Calculations on a Zn atom (bonded to 4 O; 3.88 Å from the defect) at interstitial H (charge +1; as a hydroxyl; nearest metals Zn at 2.2 Å, Ga at 2.4 Å, In at 2.7 Å, Ga at 2.8 Å and In at 2.9 Å) in amorphous InGaZnO4 with DFT-r2SCAN (remark: not checked against measurements; a learned potential made the glass; without the cell's charged background, about 0.2 eV higher per unit of positive charge; with the core hole its sign may differ) yield an initial-state Zn 1s binding-energy shift (relative to its element's mean in the defect-free film) of 0.21 eV and an initial-state Zn 1s binding-energy shift (relative to the same atom without the defect) of 0.07 eV.